Simulation summary

gaseous Fe(chd)(CO)3, name: tricarbonyl(1,3-cyclohexadiene)iron by B2GP-PLYP-D3(BJ)//ωB97X-D3(BJ) (remark: not checked against measurements; the double hybrid and the other functionals disagree; spin-contaminated) -> adiabatic electron affinity EA_ad (anion undergoes rearrangement) -0.78 eV, anion VDE (rearranged anion structure) 1.61 eV
Mo5 cluster adsorbed on the clean (-111) surface of monoclinic ZrO2, minimum-energy configuration found, non-reacted with the surface by r2SCAN+rVV10 (remark: this method missed its lab check; rests on an intact structure that is metastable against reacting with the surface) -> energy gain per atom on clustering of isolated adatoms (positive if clustering is favourable) 2.30 eV, adatom detachment energy (one atom, final state an isolated adatom) 2.81 eV
Ir (Fm-3m), solute Mo on the (111) surface, unreconstructed, with the B step (close-packed, with a triangular microfacet), on the vicinal (332) surface with terraces 12.5 Å wide, one Mo per 8.1 Å of step, with Mo as an adatom on the terrace, in an fcc hollow by DFT (PBEsol) -> z − z(unrelaxed terrace) 1.73 Å, minimum Mo-Ir distance 2.34 Å
V_O near the interfaces of a HfO2/SiO2 bilayer on Si(110), within the amorphous SiO2 layer adjoining the upper (110) silicon surface, at a distance of 1.2 Å from interface 1, 2 Si in the site's first shell by HSE06 hybrid DFT (remark: one site in one model; one charge is only metastable; the defect moves or rebonds away from this site; this method missed its lab check) -> energy of the +2/0 charge transition level above the valence-band maximum of silicon -0.43 eV, trap depth below the Si conduction band, +2/0 transition 1.55 eV, (+2/0) charge transition level above the VBM of amorphous SiO2 3.15 eV, trap depth below the conduction band of amorphous SiO2, +2/0 transition 4.32 eV, (+2/0) charge transition level above the VBM of amorphous HfO2 2.43 eV, trap depth below the conduction band of amorphous HfO2, +2/0 transition 3.13 eV